| Crystal | Symmetry | Case | Theory | Remark | Result |
|---|---|---|---|---|---|
| TiSiC2 | P3m1 | - | WC | doubtful | electron effective mass 0.26 electron masses |
| Sc2Sn2O7 | C2/m | - | PBEsol | doubtful | hole mass (harmonic mean over directions) 2.351 m_e |
| MgCd2HgS4 | I-42m | - | mBEEF | - | volume 25.0 Å³ per atom |
| Sn5CdS6 | C2/m | - | PBEsol | - | lowest optical phonon at the zone centre (negative if imaginary) 35.51 cm⁻¹ |
| Li2TlPO4 | I-42m | - | HSEsol | - | volume 12.2 Å³ per atom |
| FeTaO4 | I-4m2 | -2.4% biaxial strain in the (001) plane | r2SCAN0 | - | computed band gap 4.64 eV |
| HfTiCSb | P6_3mc | - | HSE06 | - | density of states within about 0.2 eV of the Fermi level 0.443 states/eV per atom |
| Hf4Au4InGa3 | P-43m | - | MACE-MPA-0 (machine-learned potential) | - | bulk modulus 113 GPa |
| SrPb5Se6 | C2/m | - | r2SCAN | - | computed band gap 1.23 eV |
| NbCuNi6 | Cmmm | at 2 GPa | PBEsol | without LO-TO splitting | highest zone-center phonon 285 cm⁻¹ |
| CrIn2SbO8 | Cmmm | on the lattice of MoIn2SbO8 | r2SCAN-L | - | computed band gap 0.16 eV |
| SrCa2Tl2As4 | C2/m | on the lattice of SrCa2In2As4 | r2SCAN | - | lowest optical phonon at the zone centre (negative if imaginary) 42.33 cm⁻¹ |
| MnSnO3 | R-3 | on the lattice of MgSnO3 | r2SCAN+rVV10 | - | largest spin moment on one atom 4.278 μB |
| ZnAt2 | P4_2/nmc | - | PBEsol | - | electron effective mass 0.14 electron masses |
| YTi2Mn3 | P4/mmm | on the lattice of YTi2Ru3 | LDA | - | density of states within about 0.2 eV of the Fermi level 1.145 states/eV per atom; spin polarisation near the Fermi level -53.21 %; largest spin moment on one atom 1.757 μB |
| ZnIn2ZrN4 | I-4 | - | HSE06 | - | lowest optical phonon at the zone centre (negative if imaginary) 136.6 cm⁻¹ |